hybrid DFT (HSE06) gives tetragonal ZrCu2Sn2 (I4/mmm) a formation enthalpy of -0.09 eV per atom. GFN1-xTB (tight binding) predicts that cubic RuNi3Si8 (Pm-3m) has a compression modulus of 110 GPa. BEEF-vdW predicts that CuAu-type copper indium sulfide (-1.5% (110) biaxial strain) has a ΔE vs. the undeformed cell of 2.145 meV/atom and a direction-averaged in-plane stress σ_ip (positive for tension) of -0.990 GPa. MACE-MPA-0 (machine-learned potential) gives InGa3P3Sb (Pm) (+2.25% shear strain between [010] and [100]) a ΔE vs. the undeformed cell of 1.251 meV/atom and a shear stress component of 0.726 GPa. AM05 gives cubic CaZn2In (Fm-3m) a DOS near E_F (about ±0.2 eV) of 0.327 states/eV per atom. HISS gives cubic Sc2IrAg (Fm-3m) (lattice fixed to that of Sc2IrCu) a calculated band gap of 0.00 eV. SevenNet-l3i5 (machine-learned potential) gives rhombohedral GeTl2Se2O8 (R-3m) (remark: without LO-TO splitting) a highest optical phonon frequency at Γ of 893 cm^-1. DFT (PBEsol) gives triclinic Zn3CdP8 (P1) a formation enthalpy of -0.21 eV per atom.